hexagonal delafossite copper scandium oxide, Sc_i by r2SCAN with HSE06 band edges (remark: further charges may be stable) → number of unpaired electrons (q = +3) 0.00, number of unpaired electrons (q = +2) 1, number of unpaired electrons (q = +1) 0.00, number of unpaired electrons (q = -1) 0.00, number of unpaired electrons (q = -3) 0.00
BiGaTeO6 (P312), Pb on Bi's site by r2SCAN with HSE06 band edges → number of unpaired electrons (q = +1) 0.00, number of unpaired electrons (q = 0) 1, number of unpaired electrons (q = -1) 0.00
V2O5 (Pnma), interstitial O by r2SCAN+rVV10 with HSE06 band edges → number of unpaired electrons (q = +4) 0.00, number of unpaired electrons (q = +2) 2, number of unpaired electrons (q = 0) 0.00, number of unpaired electrons (q = -2) 0.00
Nb9O21(PO4) (I-4), H_i by r2SCAN with HSE06 band edges (remark: further charges may be stable; By its imaginary polar vibration the perfect crystal would distort at 0 K, and these numbers are for the undistorted form) → number of unpaired electrons (q = +1) 0.00, number of unpaired electrons (q = 0) 1